First-principles data

Calculations on Mg3Cd3S4Se2 [P3m1] (-1.5% biaxial strain in the (0001) plane) with GLLB-SC yield a hole mass (harmonic mean over directions) of 0.543 m_e.

Calculations on GaAlBAs3 [Cm, No. 8] (lattice parameters set to GaAlBP3 values) with r²SCAN yield an elastic Debye temperature of 450.0 K.

Calculations on Sc4CoAg3 [P4/mmm, No. 123] with PBEsol+DMFT yield a largest lasting moment of a d shell in the paramagnet of 0.343 μB, a largest instantaneous moment of a d shell of 1.460 μB and a mass enhancement of the quasiparticles of 1.162.

Calculations on SiGe5O12 [Cm, No. 8] (under 3 GPa) with PET-MAD-S 1.6 (machine-learned potential) yield a volume of 13 Å³ per atom.